Formula & System & Functional & Remark & log10 of the relative uptake rate on W(110) versus Si3N4 at 150 °C & log10 of the relative uptake rate on W(110) versus Si3N4 at 250 °C & log10 of the relative uptake rate on W(110) versus Si3N4 at 350 °C \\
\hline
bare W(110) versus amorphous Si3N4 with surface densities of 4.3 nm⁻² NH2 and 4.3 nm⁻² NH & initial uptake of Mo(CO)6 after the inhibitor iodoethane (100 Pa; a layer with a one-molecule gap in each cell wherever it stays), at 10 Pa precursor & transition-state theory on optB88-vdW//r2SCAN+rVV10 (no better than guessing on published processes) & r2SCAN+rVV10 missed its lab check on sticking probabilities; first steps on ideal surfaces, not a film's selectivity; one patch of a glass that a learned potential made; the slab has a lower form; this approach missed its lab check on selectivity; uptake on W(110) may be too high & 10.4 & 9.2 & 8.4 \\